Simulation summary

- InSbGeTe$_4$, cadmium-on-indium substitution in a sheet, 1 out of 4: r2SCAN meta-GGA (remark: doubtful) total spin magnetic moment of the cell 0.318 μ_B, largest on-site spin moment 0.019 μ_B
- (100)-oriented Pb$_2$SnSSe$_2$ surface (#44), slab thickness = 6.3 Å: PET-MAD-S 1.6 (machine-learned potential) surface energy σ 0.57 J/m²
- EuMg2H6 (P4/mmm), Cd substituting for Mg, 1 in 8: HISS computed maximum gap around the Fermi energy 2.083 eV, computed E$_{LUMO}$ − E$_{HOMO}$ 2.083 eV, total spin magnetic moment of the cell 28 μ_B, largest on-site spin moment 6.850 μ_B
- Y$_8$ZnTe$_4$Se$_3$ (#166), neutral antisite tellurium on the yttrium sublattice (next to 3 Se and 3 Te), supercell of 32 atoms: TM N(E) within ~0.4 eV of E$_F$ 0.392 states/eV per atom
- NiSeO$_3$ (#62): r2SCAN meta-GGA (remark: not the ground state) volume per atom 10.9 Å³/atom
- Lu$_2$Si$_2$O$_7$ (#12), rhodium-on-silicon substitution, 25% Rh doping: PBEsol+SOC total spin magnetic moment of the cell 0.988 μ_B, largest on-site spin moment 0.538 μ_B, maximum absolute site-resolved orbital moment m$_{orb}$ 0.061 μ_B
- Au3SnBi3, (10-11) film, about 14 Å thick (on the ordered crystal's own axes), with Pb for the outermost Bi: HSE06 hybrid DFT N(E) within ~0.2 eV of E$_F$ 0.341 states/eV per atom
- (010)-oriented Ag$_2$PbBr$_4$ surface (#12), slab thickness = 11.2 Å: DFT (PBEsol) surface energy σ 0.17 J/m²
- (010)-oriented Rb$_4$NiO$_4$ surface (#12), slab thickness = 12.7 Å: HISS largest on-site spin moment 0.941 μ_B
- (11$\bar{2}$0)-oriented ordered Sc$_2$In$_{0.5}$Al$_{0.5}$ surface (#187), slab thickness = 7.4 Å: DFT (PBEsol) N(E) within ~0.2 eV of E$_F$ 1.393 states/eV per atom
- ZrPd$_5$As (#123), tantalum-on-zirconium substitution, 1 out of 4: mBEEF N(E) within ~0.4 eV of E$_F$ 0.418 states/eV per atom
- (11$\bar{2}$0)-oriented Hg$_3$ZnSe$_2$Te$_2$ surface (#160), slab thickness = 8.8 Å: MACE-MPA-0 (machine-learned potential) surface energy σ 0.05 J/m²
- Sc$_5$Si$_2$As (#69), neutral arsenic vacancy, supercell of 32 atoms: HSE06 hybrid DFT N(E) within ~0.4 eV of E$_F$ 0.755 states/eV per atom
- (010)-oriented Sc$_6$Te$_3$SeS$_2$ surface (#12), slab thickness = 17.4 Å: r²SCAN+SOC computed electronic band gap 0.00 eV
- Nb2AlC MAX phase (P63/mmc), Mo substituting for Al, 1 in 8: r²SCAN+rVV10 N(E) within ~0.4 eV of E$_F$ 0.412 states/eV per atom
- La5Ag4Sn (P4/mmm), (110) surface, 10.5 Å film: HSE06 hybrid DFT work function Φ 3.07 eV
- Li$_2$HfCl$_6$ (#148), freestanding sheet, 3-layer stack: HSE06+D3 nearest-neighbor distance averaged over all atoms 2.466 Å, geometric thickness (center to center of the outermost atoms) 14.71 Å, average spacing between neighboring layers 5.964 Å
- Co$_2$PtNi (#123), neutral platinum vacancy, 32-atom cell, chemical potentials of the pure elements: GAM (remark: doubtful: it includes the strain energy of another functional's geometry) formation enthalpy 2.92 eV
- Sc$_2$S$_3$, freestanding sheet: TASK valence band maximum below the vacuum level 7.57 eV
- (100)-oriented Hf$_2$TiNbN$_4$ surface (#119), slab thickness = 11.0 Å: HSE06 hybrid DFT computed electronic band gap 0.00 eV
- BiInS3 (Pnma), (001) surface, 19.5 Å film: HISS (remark: doubtful: it includes the strain energy of another functional's geometry) surface energy σ 0.10 J/m²
- Cs$_2$CuMnCl$_6$ (#139): PBEsol+DMFT largest lasting magnetic moment of any d shell in the paramagnetic regime 4.146 μ_B, maximum short-time (τ = 0) d-shell moment 4.220 μ_B
- YAgAl (#187), neutral yttrium vacancy (site 1 of 2), 36-atom cell, chemical potentials of the pure elements: AM05 (remark: doubtful: it includes the strain energy of another functional's geometry) formation enthalpy 3.34 eV
- (100)-oriented LaFeGe$_3$ surface (#107), slab thickness = 8.6 Å: AM05 magnetic moment 0.23 μB/atom